At the HSE06 on r2SCAN geometries level, an H atom (neighbours Zn at 1.59 Å (which has 3 O), In at 2.08 Å (5 O); nearest O at 2.71 and 2.75 Å) at an O vacancy holding two H (charge 0; as two H on metals; the missing O was bonded to 2 In and 2 Zn; nearest metals Zn at 1.8 Å, Zn at 2.0 Å, In at 2.2 Å, Ga at 3.4 Å and Ga at 3.5 Å) in amorphous InGaZnO4 cooled from the melt at 270 K/ps (remark: such values missed their lab check, which had only other elements; a learned potential made the glass; includes a lasting rearrangement of the glass) shows a nuclear quadrupole coupling constant C_Q of ²H of 0.064 MHz and an electric-field-gradient (EFG) asymmetry η of 0.23. At the HSE06 on r2SCAN geometries level, an H atom (neighbours In at 1.72 Å (which has 4 O); nearest O at 2.52 and 2.66 Å) at an O vacancy holding one H (charge +1; as H on metal; the missing O was bonded to 2 In and 2 Zn; nearest metals In at 1.9 Å, Zn at 2.5 Å, In at 2.6 Å, Zn at 3.0 Å and Zn at 3.4 Å) in a-InGaZnO (In:Ga:Zn = 1:1:2) (remark: such values missed their lab check, which had only other elements; a learned potential made the glass) shows a nuclear quadrupole coupling constant C_Q of ²H of 0.060 MHz and an electric-field-gradient (EFG) asymmetry η of 0.07. According to LAK on r2SCAN geometries, an H atom (of a hydroxyl; nearest O at 0.969 and 2.13 Å; its O has Ga at 1.86 Å (which has 4 O), Zn at 2.02 Å (5 O)) at interstitial H (charge +1; as a hydroxyl; nearest metals Ga at 2.3 Å, Zn at 2.5 Å, Ga at 2.5 Å, Ga at 2.5 Å and Zn at 2.8 Å) in amorphous In-Ga-Zn oxide (In:Ga:Zn = 1:4:1) (remark: such values missed their lab check, which had only other elements; a learned potential made the glass) has a nuclear quadrupole coupling constant C_Q of ²H of 0.286 MHz and an electric-field-gradient (EFG) asymmetry η of 0.07. According to r2SCAN, an H atom (neighbours Zn at 1.65 Å (which has 3 O), Ga at 1.85 Å (3 O); nearest O at 2.50 and 2.54 Å) at an O vacancy holding one H (charge -1; as H on metal; the missing O was bonded to 1 In, 1 Ga and 1 Zn; nearest metals Ga at 1.4 Å, In at 1.8 Å, Zn at 2.2 Å, In at 3.2 Å and Zn at 3.3 Å) in a-InGaZnO (In:Ga:Zn = 4:2:3) (remark: such values missed their lab check, which had only other elements; a learned potential made the glass; it may ionize in a larger cell; metals trap two of the electrons, and in HSE06 such forms are almost never as stable as charge +1) has a nuclear quadrupole coupling constant C_Q of ²H of 0.053 MHz and an electric-field-gradient (EFG) asymmetry η of 0.56. At the LAK on r2SCAN geometries level, an H atom (of a hydroxyl; nearest O at 0.985 and 1.79 Å; its O has Ga at 1.92 Å (which has 4 O), Zn at 2.01 Å (4 O)) at interstitial H (charge -1; as a hydroxyl; nearest metals Ga at 2.4 Å, Zn at 2.5 Å, Zn at 2.5 Å, Zn at 2.6 Å and Zn at 3.0 Å) in amorphous Ga-Zn-O with Ga:Zn = 1:5 (remark: such values missed their lab check, which had only other elements; a learned potential made the glass; it may ionize in a larger cell; metals trap two of the electrons, and in HSE06 such forms are almost never as stable as charge +1; includes a lasting rearrangement of the glass) shows a nuclear quadrupole coupling constant C_Q of ²H of 0.228 MHz and an electric-field-gradient (EFG) asymmetry η of 0.03. At the HSE06 on r2SCAN geometries level, an H atom (neighbours In at 1.78 Å (which has 5 O), Zn at 1.86 Å (4 O); nearest O at 2.48 and 2.55 Å) at interstitial H (charge -1; as H on metal; nearest metals In at 1.8 Å, Zn at 1.9 Å, In at 2.7 Å, Zn at 2.8 Å and Zn at 3.6 Å) in a-InGaZnO (In:Ga:Zn = 5:1:3) (remark: such values missed their lab check, which had only other elements; a learned potential made the glass; usually not the lowest form at this charge) shows a nuclear quadrupole coupling constant C_Q of ²H of 0.047 MHz and an electric-field-gradient (EFG) asymmetry η of 0.61. According to r2SCAN, an H atom (neighbours Zn at 1.73 Å (which has 4 O), Ga at 1.74 Å (4 O); nearest O at 2.52 and 2.57 Å) at an O vacancy holding one H (charge -1; as H on metal; the missing O was bonded to 2 In, 1 Ga and 1 Zn; nearest metals Zn at 1.8 Å, In at 1.8 Å, Zn at 2.5 Å, In at 2.7 Å and In at 3.5 Å) in amorphous In-Ga-Zn oxide (In:Ga:Zn = 4:1:1) (remark: such values missed their lab check, which had only other elements; a learned potential made the glass; it may ionize in a larger cell; metals trap two of the electrons, and in HSE06 such forms are almost never as stable as charge +1) has a nuclear quadrupole coupling constant C_Q of ²H of 0.051 MHz and an electric-field-gradient (EFG) asymmetry η of 0.32. At the HSE06 on r2SCAN geometries level, an H atom (neighbours Zn at 1.67 Å (which has 3 O), In at 1.84 Å (5 O); nearest O at 2.46 and 2.65 Å) at an O vacancy holding one H (charge -1; as H on metal; the missing O was bonded to 1 In and 3 Zn; nearest metals Zn at 1.6 Å, Zn at 1.8 Å, In at 2.0 Å, Zn at 2.2 Å and Zn at 3.1 Å) in a-InGaZnO (In:Ga:Zn = 5:1:6) (remark: such values missed their lab check, which had only other elements; a learned potential made the glass; it may ionize in a larger cell; metals trap two of the electrons, and in HSE06 such forms are almost never as stable as charge +1) shows a nuclear quadrupole coupling constant C_Q of ²H of 0.079 MHz and an electric-field-gradient (EFG) asymmetry η of 0.23.